Formula; Symmetry; Case; Functional; Result
Hf2Cu2Si2AsP; P4mm; -; PBEsol; bulk elastic modulus 148 GPa
Li5Ni; P-62m; -; TPSS; D(E) averaged from about 0.2 eV below to about 0.2 eV above E_F 0.386 states/eV per atom
SrBaO4; C2; on the lattice of SrCaO4; r²SCAN+D3(BJ)-ATM; directionally averaged long-wavelength refractive index 1.857
AuInAg; R-3m; -; HSE06; average volume per atom 22.4 A^3/atom